Formula & System & Functional & Remark & Result \\
\hline
oxygen vacancy near the interface of germanium (111) with GeO$_{2}$ & 3.6 Å into the amorphous GeO2 from interface 1, at a site bonded to 2 Ge & HISS & one site in one model; one charge is only metastable; the same calculation in HSE06 missed its lab check & thermodynamic charge-state transition energy (0/-1) from the top of the germanium valence band 1.96 eV; thermodynamic charge-state transition energy (0/-2) from the top of the germanium valence band 1.75 eV; thermodynamic charge-state transition energy (-1/-2) from the top of the germanium valence band 1.54 eV \\
Ge vacancy near the HfO$_{2}$/Ge(001) interface & 3.2 Å into the Ge from interface 1, the upper (001) face of Ge against HfO2, at a site bonded to 4 Ge & HISS & one site in one model; a metastable level in HSE06; includes a wider rearrangement of the stack; not converged with the cell's size; the same calculation in HSE06 missed its lab check & thermodynamic charge-state transition energy (0/-1) from the top of the germanium valence band 0.67 eV \\
a Ge vacancy near the interface of SiO2 on Ge(001) & 3.4 Å into the Ge from interface 1, at a site bonded to 4 Ge & r2SCAN & one site in one model; not converged with the cell's size; the same calculation in HSE06 missed its lab check & thermodynamic charge-state transition energy (-1/-2) from the top of the germanium valence band 0.04 eV \\
Ge vacancy near the Al$_{2}$O$_{3}$/Ge(001) interface & 3.3 Å into the Ge from interface 1, the upper (001) face of Ge against Al2O3, at a site bonded to 4 Ge & HSE06 & one site in one model; includes a wider rearrangement of the stack; the defect moves or rebonds away from this site; its rebonding leaves an atom further out short of a bond; not converged with the cell's size; a charge may be bound only by the small cell; this method missed its lab check & thermodynamic charge-state transition energy (0/-1) from the top of the germanium valence band 0.39 eV; E$_{CBM}$(Ge) − ε(0/-1) 0.28 eV; defect level (0/-1) above E$_{V}$ of a-Al$_{2}$O$_{3}$ 2.67 eV; trap depth below the conduction band of amorphous Al$_{2}$O$_{3}$, 0/-1 transition 2.77 eV \\
Ge vacancy near the interface of coherently strained Ge on Si(001) & 8.0 Å into the Ge from interface 1, at a site bonded to 4 Ge & r2SCAN & one site in one model; one charge is only metastable; the same calculation in HSE06 missed its lab check & thermodynamic charge-state transition energy (0/-1) from the top of the germanium valence band -0.12 eV \\